r²SCAN gives ordered Ba<sub>0.375</sub>Ca<sub>0.625</sub> (R-3m) a theoretical bandgap energy of 0.00 eV.

r²SCAN gives Fr5AmO6 (C2/m) a cell volume per atom of 25.1 Å³/atom.

r²SCAN predicts that Ti<sub>2</sub>Cu<sub>3</sub> (I4/mmm) has a largest sphere-integrated spin magnetic moment of 0.48 Bohr magnetons.

r²SCAN predicts that SrCo<sub>4</sub>As<sub>12</sub> (Im-3) has a mean Bader effective charge Q<sub>B</sub> of Sr of 1.41 e, a mean Bader effective charge Q<sub>B</sub> of Co of 0.14 e and a mean Bader effective charge Q<sub>B</sub> of As of -0.16 e.

r²SCAN predicts that Mg<sub>5</sub>Ir (C2/m) has a bare Drude plasma energy of 4.84 eV, a smallest principal value of unscreened ħω_p of 4.04 eV, a lowest plasmon energy of 11.43 eV, a −ε′/ε″ (633 nm) of 0.57, an absorptance averaged over the solar spectrum in the opaque limit of 33 % and a T<sub>lum</sub> (film thickness 10 nm) of 24 %.

r²SCAN predicts that ScCo5Ga7 (Imm2) has an enthalpy of formation of -0.27 eV/atom.

r²SCAN predicts that Y<sub>2</sub>CuGe<sub>3</sub> (Fmmm) has a reflectance at 450 nm of 49 %, a reflectance at 550 nm of 54 %, a reflectance at 633 nm of 56 % and a reflectance at 650 nm of 56 %.

r²SCAN+U gives MnTeO<sub>4</sub> (P2<sub>1</sub>/c) a modulus of rigidity of 79.2 GPa, a Young's modulus of 201 GPa, a Poisson's ratio ν of 0.27, a mass per unit volume of 5.75 g/cm³, a hydrostatic bulk modulus of 142 GPa and an A^U of 1.4.

r²SCAN predicts that ZrAgAu (P-6m2) has a bare Drude plasma energy of 5.32 eV, a smallest principal value of unscreened ħω_p of 4.84 eV, a lowest plasmon energy of 11.96 eV, a −ε′/ε″ (633 nm) of 0.15, an absorptance averaged over the solar spectrum in the opaque limit of 39 % and a T<sub>lum</sub> (film thickness 10 nm) of 17 %.

r²SCAN predicts that Mg₂Na₂S₆U (C2/m) has an electric field gradient V<sub>zz</sub> at Na of -0.39 ×10²¹ V/m², a Na quadrupolar asymmetry parameter η<sub>Q</sub> of 0.14, an absolute value of the nuclear quadrupole coupling constant of sodium of 0.985 MHz, a highest nuclear quadrupole resonance frequency of sodium of 0.494 MHz, an electric field gradient V<sub>zz</sub> at Mg of 0.24 ×10²¹ V/m² and a Mg quadrupolar asymmetry parameter η<sub>Q</sub> of 0.29.

r²SCAN predicts that La<sub>2</sub>YAg<sub>5</sub> (I4/mmm) has a ratio of absorption cross-section to particle volume for a small sphere suspended in water at wavelengths of 400 to 700 nm of 27 μm²/μm³ and a ratio of absorption cross-section to particle volume for a small sphere suspended in water at wavelengths of 700 to 1350 nm of 6.1 μm²/μm³.

r²SCAN+rVV10 gives RbNb<sub>4</sub>Br<sub>11</sub> (Pmma) an electron effective mass along [010] of 1.6 m_0, an effective electron mass in the c direction of 2.2 m_0 and a conduction-band effective mass along a of 12 m_0.

HSE06 predicts that Zr<sub>2</sub>TeSe<sub>2</sub> (C2/c) has a theoretical bandgap energy of 0.00 eV.

r²SCAN predicts that SrRhIrAs<sub>2</sub> (I-4m2) has a DOS at E<sub>F</sub> with SOC of 0.43 per eV per atom.

r²SCAN+rVV10 shifted to the HSE06 gap predicts that Zr2BrCl3 (P-6m2) has a refractive index extrapolated to infinite wavelength of 2.91, a high-frequency relative permittivity of 8.48, a real refractive index (589 nm) of 4.34, a birefringence in the long-wavelength limit of 1.000, a birefringence (λ = 589 nm) of 2.562 and a direct absorption onset at α = 1 μm⁻¹ of 1.92 eV.

r²SCAN gives Ba<sub>2</sub>Zn<sub>6</sub>GaAl (C2/m) a shortest Zn–Ga distance of 2.56 Å, a Zn–Zn nearest-neighbor distance of 2.57 Å, a shortest Zn–Al distance of 2.58 Å and a shortest Ba–Zn distance of 3.35 Å.